Calculated properties

formula & symmetry & functional & remark & highest zone-center phonon frequency [cm-1] \\
\hline
PbSiAs₂ & I4̄2d & PET-MAD-S 1.6 (machine-learned potential) & without LO-TO splitting & 397 \\